{"compound": "otherwise H-saturated Si(001)(2×1) containing rebonded SB steps", "system": "reaction PCl3(g) → PCl2* + Cl* (dissociative adsorption) at two neighbouring rebonded atoms at a step's foot (bare Si and bare Si), A = 4.73 nm² per surface cell", "method": "r²SCAN+rVV10", "zero-point correction to the adsorption energy before reaction [eV]": 0.02, "zero-point correction to the reaction energy (from the separated reactants to the product) [eV]": 0.04}